Calculated properties

Task: estimate the r2SCAN-D4//PBE0-D3(BJ) result for the gas-phase reaction Al(Me-amd)Cl2 → AlCl2 + Me-amd (Me-amd: N,N'-dimethylacetamidinate) (remark: not checked against measurements).
Answer: molar reaction enthalpy at 298 K 489.0 kJ/mol

Q: What does LC-ωPBE-D3(BJ)/SMD//B3LYP-D4 give for OH⁻-mediated Si–N bond breaking in the Si(NH₂)₃-NHSiH₃ cluster model of silicon nitride in water (3 additional explicit water molecules, 1 M etchant, associative mechanism) (remark: this method missed its lab check)?
A: The Gibbs free energy of the reactant complex relative to the separated reactants at 25 °C is 30.1 kJ/mol, the ΔG‡(TS1) vs. separated reactants (Si–O formation, 25 °C) is 69.7 kJ/mol, the ΔG for forming the first intermediate, an adduct, from the separate reactants at 25 °C is 47.7 kJ/mol, the free energy of the hydrogen-transfer transition state TS2 with respect to the isolated reactants at 25 °C is 68.6 kJ/mol, the ΔG(IM2) relative to isolated reactants (adduct, T = 25 °C) is 67.4 kJ/mol and the free energy of the product complex with respect to the isolated reactants at 25 °C is -5.0 kJ/mol.

Q: What does r2SCAN+rVV10 give for Zn and Ti co-doped wurtzite Al₀.₆₇Sc₀.₃₃N (8.33% and 8.33% of cation sites, respectively) (σ = 0, single SQS configuration, Al₂₄Sc₁₆Ti₄Zn₄N₄₈)?
A: The static dielectric constant in the c-plane, strain-clamped is 10.41 and the static dielectric constant along c at fixed strain is 15.93.

Task: estimate the r2SCAN with semicore states result for an O atom (bonded to 4 In at 2.12 to 2.56 Å) in amorphous In-Ga-Zn-O (In:Ga:Zn = 10:1:1) (defect-free quenched configuration #3) (remark: such values missed their lab check; a learned potential made the glass; the sign means little, as η is near 1).
Answer: electric quadrupole coupling constant C_Q of the O-17 nucleus -3.45 MHz

Task: estimate the r2SCAN+rVV10 result for the reaction O-Hf(C5H5)(OH)2* + H2O → O-Hf(OH)3* + CpH (co-reactant's ligand exchange; following O-H* + HfCp(NMe2)3 → O-Hf(C5H5)(NMe2)2* + HNMe2 and then O-Hf(C5H5)(NMe2)2* + H2O → O-Hf(C5H5)(NMe2)(OH)* + HNMe2 and then O-Hf(C5H5)(NMe2)(OH)* + H2O → O-Hf(C5H5)(OH)2* + HNMe2; the grafted Hf is bonded to one O of the surface) on α-cristobalite SiO₂(101) with 4.9 single Si-OH groups per nm² (1.63 nm² surface cell) (remark: not checked against measurements).
Answer: adsorption energy before reaction (negative if bound) -0.75 eV, reaction energy from separated reactants to separated products 0.39 eV, E(separated products, best site found) − E(separated reactants) 0.23 eV, reaction energy to the adsorbed product state, referenced to the separated reactants, before desorption -0.09 eV and E_des (product) 0.48 eV

Task: estimate the HSE06 on r2SCAN+rVV10 geometries result for magnesium-doped HfO₂ in the polar Pca2_1 phase, Mg on 6.25% of cation sites with compensating V_O on 3.12% of O sites (no applied stress, one quasirandom Hf₃₀Mg₂O₆₂ supercell, single-domain homogeneous reversal by way of the T phase (P4_2/nmc)) (remark: the tetragonal structure is distorted).
Answer: calculated band-gap energy (at the transition state) 5.86 eV

Task: estimate the RPBE//rev-vdW-DF2 result for the reaction Ni(dmap)2(g) + 2 SiH4(g) → NiSi2(s) + CH3N(CH3)CH2C(CH3)O(g) + CH3NCH2(g) + 3/2 C2H2(g) + 11/2 H2(g) + H2O(g) (dmap: 1-dimethylamino-2-propoxide) (remark: this method missed its lab check, putting depositions too far uphill).
Answer: electronic energy of reaction 2.96 eV, thermodynamic driving force as ΔG of reaction at 200 °C, each gas at 1 bar -2.87 eV, thermodynamic driving force as ΔG of reaction at 300 °C, each gas at 1 bar -3.91 eV and thermodynamic driving force as ΔG of reaction at 400 °C, each gas at 1 bar -4.97 eV

Task: estimate the r2SCAN+rVV10//rev-vdW-DF2 result for layer of C adatoms on the (111) surface of Ir (surface cell area 1.03 nm²) (remark: a forced packing, past saturation; lies above a mixture of thinner and denser layers in rev-vdW-DF2).
Answer: integral formation energy per adsorbate at 13.6 nm⁻², CH₄(g)/H₂(g) references 3.06 eV

Task: estimate the HSE06 hybrid DFT result for the P21/c monoclinic phase of Hf₀.₅Zr₀.₅O₂ with C dopants occupying 3.12% of cation sites (σ = 0, single SQS configuration, Zr₁₆Hf₁₅CO₆₄).
Answer: average low-frequency dielectric constant at constant strain 17.5, lowest principal static dielectric constant at constant strain 15.2, intermediate principal value of the clamped static dielectric tensor 18.2 and highest principal component of the static clamped-strain permittivity 19.2

Task: estimate the PBE0-D3(BJ)//ωB97X-D3(BJ) result for the gas-phase dissociative electron attachment e⁻ + AlF(OH) → AlF + OH⁻ (remark: not checked against measurements).
Answer: thermodynamic threshold energy at 0 K 1.72 eV

Task: estimate the ωB97M-V//ωB97X-D3(BJ) result for the reaction of CrO₂Cl₂ with Si₂H₆ to form CrO₂(SiH₃)Cl and SiH₃Cl in the gas phase (remark: not checked against measurements).
Answer: ΔH‡ (298 K, singlet path, vs. separated reactants) 137.1 kJ/mol

Task: estimate the harmonic transition-state theory on rev-vdW-DF2 result for Ru(CO)₄* + O* → Ru(CO)₃* + CO₂* on Ru(0001) (remark: this method missed its lab check on barriers; only an estimate, as no saddle converged).
Answer: common logarithm of the rate constant of the forward reaction in s⁻¹ per site, at 200 °C and unit coverages -4.8, common logarithm of the rate constant of the forward reaction in s⁻¹ per site, at 300 °C and unit coverages -1.5, common logarithm of the rate constant of the forward reaction in s⁻¹ per site, at 400 °C and unit coverages 0.8 and lg(k_rev/s⁻¹) at 300 °C, site-normalised, unit coverages 6.5

Q: What does r2SCAN meta-GGA give for a Si interstitial in argutite (germanium dioxide) (at the lowest point of the migration energy curve) (remark: not checked against measurements)?
A: The relaxation volume of the defect with charge +4, electron chemical potential at the VBM is 20.8 Å³ and the relaxation volume of the defect with charge +4, electron chemical potential at the CBM is 53.7 Å³.

Q: What does scalar-relativistic r2SCAN give for a free pair of neutral technetium and mercury atoms (lowest-energy state found, with respect to the isolated atoms) (remark: not checked against measurements; r2SCAN's free Tc atom has a configuration that isn't the lowest in CCSD(T))?
A: The E_int at R = 1.8 Å is 10.22 eV, the E_int at R = 2 Å is 4.160 eV, the E_int at R = 2.2 Å is 1.299 eV, the E_int at R = 2.4 Å is 0.109 eV and the E_int at R = 2.6 Å is -0.305 eV.

Task: estimate the r2SCAN+rVV10 result for one Al atom on free-standing monolayer 1H-WSe2 with two neighbouring empty Se columns (where it lands) (remark: this method missed its lab check).
Answer: atom–sheet distance, measured from the sheet's mid-plane 1.93 Å

Task: estimate the BEEF-vdW on rev-vdW-DF2 geometries result for an ordered monolayer of the amine C12H27N (R-NH2 → RNH2*, R = dodecyl) on unmodified tungsten (110) (4.04 molecules/nm², 2 per cell) (remark: this kind of calculation missed its lab check; such changes were mostly too negative).
Answer: change in work function after coating (Δφ) -2.71 eV